First-principles data

Task: estimate the HSE06 result for In (P63/m).
Answer: calculated electronic band gap 0.00 eV
In the lab, In (phase not stated) shows a band gap of 0 eV (a metal, no gap).